{"compound": "hexagonal Ga₃IrRh₂Ti₃", "space_group": "P6̄2m, hexagonal", "system": "Mössbauer hyperfine parameters of 193Ir", "method": "DFT-r2SCAN", "iridium isomer shift referenced to metallic iridium [mm/s]": 1.36}
{"compound": "TiRhIrAl", "space_group": "F-43m", "system": "193Ir Mössbauer spectrum", "method": "DFT-r2SCAN", "iridium isomer shift referenced to metallic iridium [mm/s]": 0.69, "Ir quadrupole splitting [mm/s]": 0.00}
{"compound": "hexagonal IrBaO₃", "space_group": "P6₃/mmc, hexagonal", "system": "Mössbauer hyperfine parameters of 193Ir", "method": "DFT-r2SCAN", "iridium isomer shift referenced to metallic iridium [mm/s]": -0.84}
{"compound": "hexagonal IrSc₆Sb₂", "space_group": "P6̄2m, hexagonal", "system": "Mössbauer hyperfine parameters of 193Ir", "method": "DFT-r2SCAN", "iridium isomer shift referenced to metallic iridium [mm/s]": 2.49}
{"compound": "tetragonal Pt₃IrLa₂Ge₄", "space_group": "P4̄m2, tetragonal", "system": "Mössbauer hyperfine parameters of 193Ir", "method": "DFT-r2SCAN", "iridium isomer shift referenced to metallic iridium [mm/s]": -0.54}
{"compound": "tetragonal Ga₂IrNiCa", "space_group": "I4̄m2, tetragonal", "system": "Mössbauer hyperfine parameters of 193Ir", "method": "DFT-r2SCAN", "iridium isomer shift referenced to metallic iridium [mm/s]": 0.07}
{"compound": "WFe4Ir", "space_group": "F-43m", "system": "193Ir Mössbauer spectrum", "method": "DFT-r2SCAN", "iridium isomer shift referenced to metallic iridium [mm/s]": 0.20, "Ir quadrupole splitting [mm/s]": 0.00}
{"compound": "trigonal IrLaBaO₆", "space_group": "P312, trigonal", "system": "Mössbauer hyperfine parameters of 193Ir", "method": "DFT-r2SCAN", "iridium isomer shift referenced to metallic iridium [mm/s]": 1.48}
{"compound": "orthorhombic IrNiSr₂Ge₂", "space_group": "Ibam, orthorhombic", "system": "Mössbauer hyperfine parameters of 193Ir", "method": "r2SCAN+rVV10", "iridium isomer shift referenced to metallic iridium [mm/s]": -0.17}
{"compound": "trigonal IrNi₂Te₆", "space_group": "P3̄1m, trigonal", "system": "Mössbauer hyperfine parameters of 193Ir", "method": "r2SCAN+rVV10", "iridium isomer shift referenced to metallic iridium [mm/s]": -0.62}
{"compound": "orthorhombic IrHoSi", "space_group": "Pnma, orthorhombic", "system": "Mössbauer hyperfine parameters of 193Ir", "method": "DFT-r2SCAN", "iridium isomer shift referenced to metallic iridium [mm/s]": 0.42}
{"compound": "monoclinic IrBa₆O₂", "space_group": "C2/m, monoclinic", "system": "Mössbauer hyperfine parameters of 193Ir", "method": "r2SCAN+rVV10", "iridium isomer shift referenced to metallic iridium [mm/s]": 3.13}